First-principles data

PBE0-D3(BJ)//ωB97X-D3(BJ) gives the gas-phase ion-pair formation e⁻ + Pd(NH2)(hfac) → Pd(NH2)⁺ + hfac⁻ + e⁻ (hfac: hexafluoroacetylacetonato) (remark: not checked against measurements) a thermochemical threshold energy at 0 K of 6.91 eV.
PBE0-D3(BJ)//ωB97X-D3(BJ) predicts that the gas-phase dissociative electron attachment e⁻ + VH(NHMe)3 → V(NHMe)3⁻ + H (remark: not checked against measurements) has a thermochemical threshold energy at 0 K of 1.91 eV.
B2GP-PLYP-D3(BJ)//ωB97X-D3(BJ) predicts that the gas-phase dissociative ionization e⁻ + PtMe2(PMe3) → PtMe2⁺ + PMe3 + 2 e⁻ (remark: not checked against measurements) has a thermochemical threshold energy at 0 K of 10.31 eV.
CCSD(T)//ωB97X-D3(BJ) gives the gas-phase dissociative electron attachment e⁻ + AsPhCl2 → AsPhCl + Cl⁻ (remark: not checked against measurements) a thermochemical threshold energy at 0 K of -0.36 eV.